First-principles data

- Ru (#194), substrate-free layer, 0.68 nm thick, parallel to the (11-20) plane, 5 atomic planes, ordered array of 5 Cl adatoms per nm² on the upper surface: PBEsol on rescaled r2SCAN geometries (remark: not checked against measurements) adsorption energy per Cl atom relative to ½ Cl2 (negative = bound, no ZPE) -2.56 eV